Simulation summary

SrCa2As2P (Amm2) was studied in MACE-MPA-0 (machine-learned potential), where its volume equals 27 Å³/atom.
Within PBEsol, the (010) facet of beta-NaFeO2-type zinc germanium dinitride (16.0-Å-thick slab) is found to have a mean distance to the nearest neighbour of 1.886 Å, a distance between the film's outermost nuclei of 14.82 Å and a shortest distance between two atoms of 1.778 Å.
A Ge_Al center (next to 1 As and 3 P) in Al5P2As2Sb (Cm) (substituted fraction x = 1/15) was studied in LDA (remark: doubtful), where its net spin moment of the cell equals 0.245 μB and its largest spin moment on one atom equals 0.044 μB.
Within PET-OMat-S (machine-learned potential), Pd3Se4 (C2/m) is found to have a volume of 20 Å³/atom.